{"compound": "SnLiS2", "space_group": "R-3m", "system": "(10-10) surface plane, t_film = 8.7 Å", "method": "DFT (r2SCAN)", "electron affinity (EA) [eV]": 4.44}